Computed values

full matrix elements in PBEsol, on HSE06's bands run on wurtzite carborundum, carriers: electrons finished: mobility of electrons from a full-matrix-element calculation = 1700 cm² V⁻¹ s⁻¹
full matrix elements in PBEsol, on HSE06's bands run on ZnAl2SnAs4 (space group I-4), carriers: electrons finished: mobility of electrons from a full-matrix-element calculation = 1700 cm² V⁻¹ s⁻¹